DFT results

Holes in rock-salt BaS was studied in HSE06+SOC, where its highest power factor over relaxation time (300 K) equals 36 ×10¹⁰ W/(m K² s), its highest power factor over relaxation time (600 K) equals 92 ×10¹⁰ W/(m K² s) and its highest power factor over relaxation time (900 K) equals 140 ×10¹⁰ W/(m K² s). Holes in Mg2ZrO4 [C2/m] was studied in r²SCAN+SOC, where its highest power factor over relaxation time (300 K) equals 13 ×10¹⁰ W/(m K² s), its highest power factor over relaxation time (600 K) equals 41 ×10¹⁰ W/(m K² s) and its highest power factor over relaxation time (900 K) equals 58 ×10¹⁰ W/(m K² s).